Simulation summary

4H-silicon carbide (space group P6_3mc), O–vacancy defect pair (OC–VSi), 4H polytype, charge +1, spin 3/2, on the hexagonal site of C and the quasi-cubic site of Si, about Cs symmetry, nucleus: C with 4 Si at 1.88 to 1.90 Å, 2.9 Å from the atom with the most spin, mean of 3 alike / hybrid DFT (HSE06) (remark: a state with opposed spins is lower; not HSE06's ground state) / smallest-magnitude principal value of the ¹³C hyperfine tensor: 5.38 MHz / ¹³C hyperfine principal value A_2 (intermediate in magnitude): 5.46 MHz / largest-magnitude principal value of the ¹³C hyperfine tensor: 10.5 MHz / core-polarization correction to the ¹³C Fermi-contact hyperfine coupling: -1.63 MHz